Calculated properties

## clean Ru(0001), ordered monolayer of the carboxylic acid C13H23F3O2 (R-COOH → RCOO* + ½ H2, R = 12,12,12-trifluorododecyl), 1-molecule cell, 3.17 molecules/nm²
optB88-vdW on rev-vdW-DF2 geometries results
remark: not checked against measurements; noisy by about 0.05 eV
work function Φ of the uncoated substrate: 5.32 eV

## Si-I, Zr<sub>i</sub>, global-minimum configuration found for each charge state
HSE06 results
remark: the spin is unsure
isotropic elastic dipole in charge state +1 with the Fermi level at the VBM (positive for lattice expansion): 9.6 eV

## the gas-phase reaction BBr3(OMe2) → BBr3 + Me2O
a collision-limit estimate on ωB97M(2)//PBE0-D3(BJ) results
remark: not checked against measurements
log₁₀ of the upper-bound high-pressure-limit rate coefficient in s⁻¹ at 200 °C: 11.6
log₁₀ of the upper-bound high-pressure-limit rate coefficient in s⁻¹ at 300 °C: 12.7

## clean Ta-terminated θ-TaN(0001) surface with an adsorbed Ag_6 cluster, before reaction with the surface
RPBE results
remark: the same calculation in r2SCAN+rVV10 missed its lab check
energy of the heaped or upright form less the flat-lying form: 0.69 eV

## an isolated pair of neutral Mg and Te atoms, lowest electronic state found, head-on collision, by centre-of-mass energy
scalar-relativistic Hartree-Fock results
remark: not checked against measurements
minimum internuclear distance at a collision energy of 1 eV: 2.106 Å
minimum internuclear distance at a collision energy of 3 eV: 1.916 Å
minimum internuclear distance at a collision energy of 10 eV: 1.643 Å
minimum internuclear distance at a collision energy of 30 eV: 1.336 Å
minimum internuclear distance at a collision energy of 100 eV: 1.020 Å
minimum internuclear distance at a collision energy of 300 eV: 0.782 Å

## amorphous Ga<sub>2</sub>O<sub>3</sub>, O atom (bonded to 3 Ga; 3.91 Å from the defect) at an O vacancy (charge +2; the missing O was bonded to 4 Ga; nearest metals Ga at 2.1 Å, Ga at 2.2 Å, Ga at 2.3 Å, Ga at 2.4 Å and Ga at 3.3 Å)
HSE06 on r2SCAN geometries results
remark: such values missed their lab check; a learned potential made the glass
¹⁷O NMR quadrupolar coupling parameter C_Q: 6.06 MHz

## otherwise adsorbate-free Ge(001)-(2×1), reaction BH* → B* + H* (decomposition of an adsorbed fragment; the group's H moves to a surface Ge atom that is two bonds from its site) bridging the two atoms of one dimer (Ge and Ge), cell cross-section 2.56 nm² parallel to the surface
transition-state theory on HSE06-D3(BJ)//r2SCAN+rVV10 results
remark: r2SCAN+rVV10 missed its lab check on barriers
log10[k(300 °C)/s⁻¹]: -2.8
log10[k(400 °C)/s⁻¹]: -0.4
log10[k(500 °C)/s⁻¹]: 1.4

## reaction chain-C6* → CCCC* + C2* on Si-terminated C54-TiSi2(111), chain-C6: a chain of bare carbon atoms
optB88-vdW//rev-vdW-DF2 results
remark: the same calculation in rev-vdW-DF2 missed its lab check; the surface itself rearranges
activation energy from the adsorbed reactant: 0.88 eV

## native copper oxide modeled as Cu<sub>2</sub>O(100) with 5.6 bridging OH nm⁻², reaction O-[C4H12NSi]* + HfCl4 → O-HfCl3* + [C4H12NSi]Cl at a full inhibitor layer of bis(dimethylamino)dimethylsilane (bound by SiMe2(NMe2)2 + H* → SiC4H12N* + C2H7N; 1.4 per nm²), cell footprint 1.43 nm²
r2SCAN+rVV10 results
remark: not checked against measurements
ΔE‡ relative to the separated reactants: 0.33 eV
transition-state energy relative to the adsorbed state: 2.11 eV
reaction energy from the separated reactants to the adsorbed products: -1.13 eV
energy of the separated products relative to the separated reactants: -0.27 eV

## gas-phase oxidative-addition pathway from CuCl + CH<sub>3</sub>CH<sub>2</sub>I to Cu(C<sub>2</sub>H<sub>5</sub>)ClI
PW6B95-D3(BJ) on a saddle from the learned potential OrbMol-v2 results
remark: not checked against measurements; DFT didn't confirm this saddle; backside and radical paths weren't searched
electronic energy of the singlet transition state relative to the separated reactants: -55.3 kJ/mol

## pair of neutral Ti and Pd atoms in vacuum, lowest-energy state found, separate α and β spatial orbitals
scalar-relativistic r2SCAN results
remark: spin-contaminated, so the true ground state's may differ
N↑ − N↓ at 0.6 Å separation: 2

## the gas-phase reaction AlEt3(thf) → AlEt3 + THF, thf: tetrahydrofuran
a collision-limit estimate on r2SCAN-D4//PBE0-D3(BJ) results
remark: not checked against measurements
log₁₀ of the upper-bound high-pressure-limit rate coefficient in s⁻¹ at 200 °C: 8.2
log₁₀ of the upper-bound high-pressure-limit rate coefficient in s⁻¹ at 300 °C: 10.1
log₁₀ of the upper-bound high-pressure-limit rate coefficient in s⁻¹ at 400 °C: 11.3

## alpha-quartz SiO<sub>2</sub>, P<sub>Si</sub>, charge 0, spin 1/2, about C2 symmetry, nucleus: Si with 4 O at 1.61 Å, 4.63 Å from the atom with the most spin
HSE06 results
remark: this charge is never the stable one; the isotropic part lacks core polarization
weakest principal silicon-29 hyperfine coupling: 0.10 MHz
median-magnitude eigenvalue of A(²⁹Si): 0.11 MHz
largest-magnitude principal component of A(²⁹Si): -0.53 MHz

## polar dissociation of an isolated ScCl<sub>3</sub>(PH<sub>3</sub>) molecule to ScCl<sub>2</sub>(PH<sub>3</sub>)⁺ and Cl⁻ by electron impact
ωB97M-V//ωB97X-D3(BJ) results
remark: not checked against measurements
thermodynamic threshold energy at 0 K: 7.95 eV

## amorphous oxide with a metal composition of In:Ga:Zn = 1:1:2, Zn atom (bonded to 3 O; to 4 O without the defect; 3.16 Å from the defect) at interstitial H (charge +1; as a hydroxyl; nearest metals Zn at 2.3 Å, In at 2.5 Å, Zn at 2.6 Å, In at 2.7 Å and Zn at 3.2 Å)
r2SCAN results
remark: not checked against measurements; a learned potential made the glass; without the cell's charged background, about 0.2 eV higher per unit of positive charge; with the core hole its sign may differ
Zn 1s BE shift (initial state only) vs. mean Zn BE of the defect-free film: 0.55 eV
initial-state chemical shift of the Zn 1s XPS binding energy from the same atom's defect-free value: 0.43 eV

## the reaction Co(iPr-amd)2* + H* → Co(iPr-amd)* + HiPr-amd* on Al/Co-terminated CoAl(110), HiPr-amd: N,N'-diisopropylacetamidine, iPr-amd: N,N'-diisopropylacetamidinate
RPBE//rev-vdW-DF2 results
remark: the program warned about an electronic state
E<sub>TS</sub> − E<sub>IS</sub>, with the reactants adsorbed separately as the initial state: 2.61 eV

## *CO<sub>2</sub> → *CO + *O on NiSi<sub>2</sub>(111) (Si-terminated)
harmonic transition-state theory on optB88-vdW//rev-vdW-DF2 results
remark: the same calculation in rev-vdW-DF2 missed its lab check on barriers
log10 of the forward rate coefficient in s⁻¹ at 200 °C: 8.4
log10 of the forward rate coefficient in s⁻¹ at 300 °C: 9.5
log10 of the forward rate coefficient in s⁻¹ at 400 °C: 10.2
log10 of the backward rate constant in site⁻¹ s⁻¹ at 300 °C and unit coverages: 11.7
reactive sticking coefficient at 300 °C (log10): -4.9

## amorphous oxide with a metal composition of In:Ga:Zn = 3:1:2, Zn atom (bonded to 4 O; to 5 O without the defect; 2.59 Å from the defect) at an O vacancy (charge 0; the missing O was bonded to 1 In, 1 Ga and 2 Zn; nearest metals In at 1.4 Å, Zn at 1.8 Å, Zn at 2.6 Å, Ga at 3.0 Å and Ga at 3.6 Å)
r2SCAN results
remark: such values missed their lab check; a learned potential made the glass
⁶⁷Zn NQCC (C_Q): -12.1 MHz
EFG tensor asymmetry: 0.64

## polar o-phase (Pca21) HfO<sub>2</sub> (010) film with 6 layers of metal ions and vacuum on both sides, polar c axis, 1 O adsorbed as peroxide per 26 Å² cell on each surface
one-shot HSE06 on r2SCAN+rVV10 orbitals and geometries results
remark: this method missed its lab check; the k-mesh can miss a band edge
mean bulk-based ionization potential (IP) of the top and bottom surfaces: 8.58 eV

## bare TiN(100), reaction [C4H9O3P]H* + Hf(NMe2)4 → [C4H9O3P]Hf(NMe2)3* + HNMe2 (Hf(NMe2)4 = tetrakis(dimethylamido)hafnium) at a full inhibitor layer of butylphosphonic acid (bound by BuPO3H2 → PC4H10O3* + ½ H2; 5.6 per nm²), 1.78 nm² cell
optB88-vdW//r2SCAN+rVV10 results
remark: not checked against measurements; from a constrained structure, not a true saddle; its electronic state is in doubt
transition-state energy relative to the adsorbed state: 6.95 eV

## dissociation of adsorbed SiI<sub>2</sub>OH into adsorbed SiI<sub>2</sub> and OH on the Si-terminated (112) surface of tetragonal MoSi<sub>2</sub>
RPBE//rev-vdW-DF2 results
remark: not checked against measurements; a pose with a barely broken bond is lower
reaction energy with each species adsorbed separately: -0.29 eV

## indium-doped SiGe (F-43m) with a dopant concentration of 3.7×10²⁰ atoms/cm³ (1.56% of the germanium replaced), neutral dopants arranged periodically in an ordered alloy, fixed undoped r2SCAN cell, without spin-orbit interaction
TASK on r2SCAN geometries results
remark: not checked against measurements
band velocity at the Fermi surface normalized to the undoped band's (corrected for the dopant array's band folding): 0.94
unfolded spectral weight at the Fermi wave vector k<sub>F</sub>: 84 %
In character of the band at the Fermi surface: 5.4 %
projected weight of the undoped band on the atom to be replaced, at the Fermi surface: 1.0 %

## clean Mo(110), surface Mo atom (bonded to 10 Mo, and to 2 Cl of the adsorbate; 0.1 Å above the adsorbate-free surface's top heavy atom) beside reacted InCl3 (split into In (on Mo) and 3 × Cl (on Mo)), coverage = 0.89/nm2
r2SCAN ΔSCF on r2SCAN+rVV10 geometries results
remark: its lab check passed, but had no case like this; other products may be lower
Mo 3d5/2 XPS peak position on a Fermi-referenced binding-energy scale calibrated with one measured line: 227.83 eV
binding energy offset of the molybdenum 3d5/2 photoemission peak from the substrate's own peak: -0.06 eV
initial-state term of ΔE<sub>B</sub>(Mo 3d5/2) relative to the substrate line: 0.15 eV
core-hole screening contribution to the Mo 3d5/2 BE shift relative to the substrate signal: -0.21 eV

## amorphous Si<sub>3</sub>N<sub>4</sub> surface with 4.3 F atoms and 4.3 NH groups per nm², reaction N-H* + HfCp(NMe2)3 → N-Hf(C5H5)(NMe2)2* + HNMe2 (HfCp(NMe2)3 = (cyclopentadienyl)tris(dimethylamido)hafnium), supercell area 1.16 nm², p<sub>gas</sub> = 10 Pa
transition-state theory on rev-vdW-DF2//r2SCAN+rVV10 results
remark: this method missed its lab check on sticking probabilities; crowded by its periodic images; its edge-sharing tetrahedra may be unusually reactive; one patch of a glass that a learned potential made; other bonds change too; the adsorbed molecule has a nearly broken bond; the slab has a lower form
log10 of the site-normalized net reaction rate in s⁻¹ at 150 °C, with competing channels neglected: -3.5
log10 of the site-normalized net reaction rate in s⁻¹ at 250 °C, with competing channels neglected: -4.0
log10 of the site-normalized net reaction rate in s⁻¹ at 350 °C, with competing channels neglected: -4.3
log10 of the site-normalized net reaction rate in s⁻¹ at 450 °C, with competing channels neglected: -4.5